Computed values

* tetragonal Sc2IrPd (No. 123): HSE bulk elastic modulus 144 GPa